Computed values

We ran r2SCAN ΔSCF on r2SCAN+rVV10 geometries on a C atom (bonded to 3 H and C; one of 3 alike) of intact adsorbed AlEt3 on bare GaN(10-10) (coverage 1.01 per nm²) (remark: its lab check passed, but had no case like this; at best metastable, as a reacted form is lower) and found that its core-level C 1s binding energy (from the vacuum level of the adsorbate-free surface, calibrated to one measured line) is 289.91 eV. We ran r2SCAN ΔSCF on r2SCAN+rVV10 geometries on a C atom (in a molecule with no bond to the surface; bonded to H, 2 C and Ru; one of 5 alike) of intact adsorbed (2,4-dimethylpentadienyl)(ethylcyclopentadienyl)ruthenium on amorphous Al2O3 bearing 7.2 OH groups per square nanometer (adsorption density 0.90 nm⁻²) (remark: its lab check passed, but had no case like this; one small patch, and a learned potential made the glass; the surface is metastable, as it has a lower form) and found that its core-level C 1s binding energy (from the vacuum level of the adsorbate-free surface, calibrated to one measured line) is 289.65 eV.